Simulation summary

Compound, Symmetry, System, Functional, Remark, Result
Mn₈Co₁₀NiPd, I4/mmm, "biaxial ε∥ = +1.2%, (001) plane", r2SCAN meta-GGA, -, electronic DOS in a window of about ±0.4 eV centered on the Fermi energy 0.868 states/eV per atom; electron spin polarization in an energy window around EF 22.66 %; largest local spin magnetic moment μ_spin 3.008 μ_B
Cu6BiSbSe8, Amm2, -, r2SCAN meta-GGA, "doubtful: the average over energy may be far from the value at the Fermi level itself, and can even change the other way", electronic DOS in a window of about ±0.4 eV centered on the Fermi energy 0.547 states/eV per atom
Ni₇LiCu₄, Pmm2, -, rVV10, -, electronic DOS in a window of about ±0.4 eV centered on the Fermi energy 1.130 states/eV per atom; electron spin polarization in an energy window around EF -31.88 %; largest local spin magnetic moment μ_spin 0.404 μ_B
Cu₃SbS₄, P4̄3m, P4̄3m ordered phase, BLYP, -, electronic DOS in a window of about ±0.4 eV centered on the Fermi energy 0.327 states/eV per atom
VZr₅C₆, C2/m, -, DFT-LDA, -, electronic DOS in a window of about ±0.4 eV centered on the Fermi energy 0.289 states/eV per atom
La3MnFeSb3O14, R-3m, -, DFT (PBEsol), -, electronic DOS in a window of about ±0.4 eV centered on the Fermi energy 0.255 states/eV per atom; electron spin polarization in an energy window around EF -25.72 %; largest local spin magnetic moment μ_spin 4.385 μ_B
CuNiAl₁₂, R3̄, "ε_[112̄0] = -1.5%, uniaxial", BEEF-vdW, -, electronic DOS in a window of about ±0.4 eV centered on the Fermi energy 0.393 states/eV per atom
C₁₈H₈N₄Te₂, C2/m, -, HSE06+D3(BJ), -, electronic DOS in a window of about ±0.4 eV centered on the Fermi energy 0.063 states/eV per atom
Zr₃Ru₃Si₂Ge, P6̄, -, HSE06 hybrid DFT, -, electronic DOS in a window of about ±0.4 eV centered on the Fermi energy 0.351 states/eV per atom
Ta₈Co₃NiAl₁₂, R3̄m, at 2.5 GPa, TASK, -, electronic DOS in a window of about ±0.4 eV centered on the Fermi energy 0.658 states/eV per atom
In₆AsSb₅, Pmmm, -, DFT (PBEsol), -, electronic DOS in a window of about ±0.4 eV centered on the Fermi energy 0.504 states/eV per atom
ordered Co₃PtSi₀.₅Ge₁.₅, P3m1, -, r2SCAN meta-GGA, -, electronic DOS in a window of about ±0.4 eV centered on the Fermi energy 0.722 states/eV per atom; electron spin polarization in an energy window around EF -36.86 %; largest local spin magnetic moment μ_spin 1.334 μ_B